{"formula": "Mo3Co2NiSi3", "sg": "P3m1, #156", "case": "uniaxially strained by -1% along [1-100]", "xc": "HISS", "density of states within about 0.2 eV of the Fermi level [states/eV per atom]": 0.437, "energy relative to the unstrained cell [meV/atom]": 0.769, "uniaxial stress, positive in tension [GPa]": -1.749}
{"formula": "AlNF", "sg": "C2/m, #12", "xc": "sX-LDA", "volume [Å³ per atom]": 19.3}
{"formula": "Fe2Cu3Ge", "sg": "P63/mmc", "xc": "SevenNet-0 (machine-learned potential)", "lowest optical phonon at the zone centre (negative if imaginary) [cm⁻¹]": -69.58}
{"formula": "AgHg2InSe4", "sg": "Ama2, #40", "xc": "GAM", "energy relative to the I-42m order [meV/atom]": 6.984}